DFT results

Al(N(CH3)2)(CH3)2 on the Al-terminated Al3Ti(110) surface was studied in rev-vdW-DF2 (remark: some starts fell apart, so it may be short-lived), where its shortest bond from adsorbate Al to surface Al equals 2.61 Å, its shortest bond from adsorbate Al to surface Ti equals 2.96 Å, its shortest bond from adsorbate C to surface Al equals 2.23 Å, its shortest bond from adsorbate N to surface Al equals 2.00 Å, its longest Al-C bond length within the adsorbate equals 2.20 Å and its Al-N bond length within the adsorbate equals 2.00 Å.
wurtzite GaN with Sc on 50% of the cation sites, with the dopants filling whole columns along c (stress-free, Ga24Sc24N48 cell) was studied in r²SCAN (remark: the same calculation in r2SCAN+rVV10 missed its lab check), where its optical permittivity perpendicular to c equals 5.86 and its optical permittivity along c equals 5.99.